DFT results

Q: What does r2SCAN+rVV10 shifted to the HSE06 gap give for RbYS2 (space group R-3m)?
A: The E_onset (direct absorption, α = 1/μm) is 4.00 eV, the computed absorption threshold measured from the band-gap energy is 0.73 eV, the E_onset (direct absorption, α = 10/μm) is 4.04 eV, the α_direct at λ = 589 nm is 0.00 per μm and the ideal PCE at 0.5 μm absorber thickness (direct transitions only) is 0.0 %.

Task: estimate the r2SCAN result for Na4YSc3Se8 (sodium yttrium scandium selenide) (space group #166).
Answer: computed VBM–CBM gap 1.75 eV

Task: estimate the r2SCAN+rVV10 result for CaLaY2As4 (space group P2/m).
Answer: mean Bader atomic volume of calcium 14.2 Å^3, mean Bader atomic volume of lanthanum 22.3 Å^3, mean Bader atomic volume of yttrium 15.8 Å^3 and mean Bader atomic volume of arsenic 35.4 Å^3

Task: estimate the r2SCAN+rVV10 result for C12H44Cl6N6O4 (space group #2).
Answer: energy above the ground-state hull 110 meV per atom, cohesive energy per atom 3.85 eV atom⁻¹ and mass density 1.43 g/cm3